Calculated properties

VW2Ge3Si3 [I4mm], (110) surface, 9.1 Å film | r2SCAN+SOC (remark: doubtful: it includes the strain energy of another functional's geometry) | E_surf: 2.04 J/m^2
Ti2CrCo [P4/mmm], (110) surface, 4.2 Å film | PBEsol | E_surf: 2.34 J/m^2
BHf4In2N [#164], (10-10) face, 8.6 Å film | HISS (remark: doubtful: it includes the strain energy of another functional's geometry) | E_surf: 2.44 J/m^2
Cr2Mg2O7 [#12], (110) face, 4.9 Å film | HSE06 (remark: doubtful: it includes the strain energy of another functional's geometry) | E_surf: 0.68 J/m^2
Co5Ga6 [#71], (001) face, 18.0 Å film | SOGGA (remark: doubtful: it includes the strain energy of another functional's geometry) | E_surf: 1.84 J/m^2
MgCu3Zn2 [P63/mmc], (10-10) surface, 10.8 Å film | HSE06 (remark: doubtful: it includes the strain energy of another functional's geometry) | E_surf: 1.43 J/m^2
RhPd8 [I4/mmm], (110) surface, 11.6 Å film | r2SCAN+SOC (remark: doubtful: it includes the strain energy of another functional's geometry) | E_surf: 1.73 J/m^2
AgBaNaSe4Sn [#82], (100) face, 14.8 Å film | HSE06 | E_surf: 0.22 J/m^2
ordered ZnSe0.5Te0.5 [#122], (110) face, 10.4 Å film | Stillinger-Weber (force field) | E_surf: 0.82 J/m^2
Au2CaMg [#123], (110) face, 4.8 Å film | HSE06 (remark: doubtful: it includes the strain energy of another functional's geometry) | E_surf: 0.69 J/m^2
CaGa2Pt [#63], (010) face, 10.1 Å film | SevenNet-0 (machine-learned potential) | E_surf: 0.49 J/m^2
Ag2InBS4 [I-4], (100) surface, 8.3 Å film | r2SCAN+D4 | E_surf: 0.83 J/m^2